Simulation summary

Calculations on B24C3O2 (space group Cm) with diffusion Monte Carlo on cohesion (with LDA's fixed nodes, against r²SCAN+rVV10) yield a DMC correction to the cohesive energy of -0.27 eV/atom.